compound & symmetry & system & theory & remark & top zone-centre optical mode [cm⁻¹] \\
\hline
In3Se2S2 & C2/m & -1.5% biaxial strain in the (001) plane & r²SCAN & without LO-TO splitting & 235 \\
VMoSi$_2$C$_4$ & P3m1, no. 156 & at p = 4 GPa & PET-OMAD-S (machine-learned potential) & without LO-TO splitting & 867 \\
CaYGaSi & Amm2, no. 38 & - & PET-MAD-S 1.6 (machine-learned potential) & without LO-TO splitting & 278 \\
TaPd6Sb & P4/mmm & - & PET-OMAD-S (machine-learned potential) & without LO-TO splitting & 198 \\